Simulation summary

- otherwise H-passivated (110) surface of Si, band of the bend of SiH bonded to Ge and two Si (2 modes per cell) at the reacting site before the step Si2H6(g) → Si2H5* + H* (at two bonded surface atoms (bare Ge and bare Ge)), 1.3 nm² surface cell: r2SCAN+rVV10 (remark: not checked against measurements; this method's intensities are noisy on Si and Ge, and weak ones by twofold or more) infrared intensity (per cell, field normal to the surface) 1.6 km/mol
- β-Si3N4(0001) covered with NH2 (6.0 nm⁻²) and NH (6.0 nm⁻²), band of the symmetric N-H stretch of weakly hydrogen-bonded NH2 bonded to Si (one mode per cell) at the reacting site after the step N-H* + SiH3(NiPr2) → N-SiH3* + HNiPr2, 1.5 nm² surface cell: GGA-PBEsol (remark: not checked against measurements; the product may have lower forms; rough, from few k-points) infrared intensity (per cell, summed over both in-plane directions) 250 km/mol
- amorphous SiO2 with 4.1 OH per nm², band of the antisymmetric C-H stretch of CH3 bonded to Si (6 modes per cell) at the reacting site after the step O-H* + SiMe3(OEt) → O-SiMe3* + EtOH, 1.5 nm² cell: r2SCAN+rVV10 (remark: not checked against measurements; one small patch, and a learned potential made the glass; the product may have lower forms) infrared intensity (per cell, field normal to the surface) 11 km/mol
- hydroxylated MgO(111), with 13.1 bridging OH per nm², band of the symmetric Si-C stretch of CH3 bonded to Si (one mode per cell) at the reacting site after the step O-H* + SiMe3(NMe2) → O-SiMe3* + HNMe2, 0.9 nm² surface cell: GGA-PBEsol (remark: not checked against measurements; the product may have lower forms) infrared intensity (per cell, field normal to the surface) 1.7 km/mol
- hydroxylated monoclinic HfO2(-111) slab carrying 2.3 bridging and 2.3 terminal OH groups per square nanometer, band of the bend of OH bonded to Hf (one mode per cell) at the reacting site before the step OH* + EtSH → SEt* + H2O, 1.3 nm² surface cell: rev-vdW-DF2 (remark: not checked against measurements) infrared intensity (per cell, field normal to the surface) 23 km/mol
- hydroxylated α-Al2O3(0001) slab bearing 15.3 bridging OH per square nanometer of surface, band of the bend of OH bonded to two Al (the lower in wavenumber of 2 such; 2 modes per cell) at the reacting site before the step O-H* + SiH2Cl2 → O-SiH2Cl* + HCl, 1.4 nm² surface cell: GGA-PBEsol (remark: not checked against measurements; less sure, as it couples to atoms that were held; rough, from few k-points) infrared intensity (per cell, summed over both in-plane directions) 690 km/mol
- Si0.5Ge0.5(100)-(2×1):H (one H bonded to each dimer atom), band of the bend of SiH bonded to two Ge and Si (4 modes per cell) at the reacting site before the step Si-H* + Hf(NMe2)4 → Si-Hf(NMe2)3* + HNMe2, 1.2 nm² surface cell: r2SCAN+rVV10 (remark: not checked against measurements; this method's intensities are noisy on Si and Ge, and weak ones by twofold or more; one random arrangement of the alloy) infrared intensity (per cell, field normal to the surface) 1.0 km/mol
- AlN(10-10) with all Al on-top sites singly occupied by NH2 and all N on-top sites by H, band of the rock of NH2 bonded to Al (mixed with the Al-N stretch of NH2 bonded to Al; motion of the slab's own bonds; 7 modes per cell) at the reacting site before the step N-H* + HfCl4 → N-HfCl3* + HCl, 0.9 nm² surface cell: GGA-PBEsol (remark: not checked against measurements; rough, from few k-points) infrared intensity (per cell, summed over both in-plane directions) 490 km/mol